{"compound": "crystalline Sc gate on a-HfO2, with 2 interfacial O atoms per nm²", "method": "DFT (r2SCAN)", "remark": "a learned potential made the glass; this method failed its lab check", "EWF [eV]": 3.446}
{"compound": "P42/mnm NiF2(100) on I4/mmm Ca4Sb2O(001)", "method": "r2SCAN+rVV10 with HSE06 band edges", "valence band offset of the film with respect to the substrate [eV]": -3.55, "conduction band offset of the film with respect to the substrate [eV]": 1.07}